Simulation summary

Calculations on Be on B's site in Al7BN8 (Cm) (an ordered alloy) with DD-RSH-CAM yield a distance from the Be atom to its nearest neighbour, N (charge +1) of 1.63 Å, a displacement of the Be atom from the lattice site (charge +1) of 0.35 Å, a distance from the Be atom to its nearest neighbour, N (charge 0) of 1.70 Å, a displacement of the Be atom from the lattice site (charge 0) of 0.46 Å, a distance from the Be atom to its nearest neighbour, N (charge -1) of 1.79 Å and a displacement of the Be atom from the lattice site (charge -1) of 0.01 Å.